non-crystalline InGaZnO₄, O atom (bonded to 1 In and 2 Ga; 3.02 Å from the defect) at an O vacancy (charge 0; the missing O was bonded to 2 In and 1 Ga; nearest metals In at 1.9 Å, In at 1.9 Å, Ga at 3.0 Å, In at 3.1 Å and Ga at 3.5 Å) by DFT-r2SCAN (remark: not checked against measurements; a learned potential made the glass; with the core hole its sign may differ) -> O 1s binding energy shift in the initial-state approximation, relative to the O mean in the pristine film 0.47 eV, initial-state O 1s core-level binding energy shift relative to the same atom in the defect-free structure 0.29 eV